CsHg2Cl5 (P21/m), (011) surface; r2SCAN+rVV10; surface energy: 0.19 J/m²
TiMnFeSi (F-43m), (331) slab; r²SCAN; surface energy: 2.03 J/m²
Ba₄PdAs₂ (Cc), (22-1) slab; r2SCAN+rVV10; surface energy: 0.65 J/m²
(C₂H₆)(CH₄)(HCl)₂(PBrF₂) (P-1), (100) slab; r2SCAN+rVV10; surface energy: 0.06 J/m²
Fe₃CoSi₄ (P3₁), (01-11) slab; r²SCAN; surface energy: 2.22 J/m²
NaZnSnSb (P2₁2₁2₁), (110) slab; r²SCAN; surface energy: 0.39 J/m²
Gd₂CuTiO₆ (P2₁/m), (111) slab; r²SCAN (remark: may be polar); surface energy: 1.35 J/m²
AlGe₈Sb (R3m), (01-18) slab; r2SCAN+rVV10; surface energy: 1.09 J/m²
HfZrAl5Si (Pmm2), (011) surface; r²SCAN; surface energy: 1.66 J/m²
Al₂Si₂O₇ (C2/m), (110) slab; r²SCAN; surface energy: 0.76 J/m²
Ca₂BiMnTe₄ (Imma), (100) slab; r²SCAN; surface energy: 0.42 J/m²
Re₂OsC (P-6m2), (10-10) slab; r²SCAN; surface energy: 3.73 J/m²